Calculations on the (010) surface of aluminium telluride (Cc) (6.3 Å thick) with HSE yield a VBM depth below vacuum of 5.7 eV.
Calculations on the neutral B vacancy in CaB2NbO6 (R-3) (calculated in a cell of 40 atoms) with GGA-PBEsol yield an electronic DOS in a window of about ±0.4 eV centered on the Fermi energy of 0.376 states/eV per atom.